Calculations on amorphous Si48C38H14 at 2.254 g/cm³ with r2SCAN+rVV10 (remark: a learned potential made the glass) yield a modulus of elasticity of 151.585 GPa, an average bond length of 1.956 angstrom, an energy of formation of 0.197 eV per atom and a pressure P of -6.152 GPa.